Computed values

Q: What does MACE-MPA-0 (machine-learned potential) give for Li8SnGeO8 (Amm2)?
A: The Li4GeO4–Li4SnO4 mixing energy (Cmcm endmembers as reference) is 3.141 meV atom⁻¹.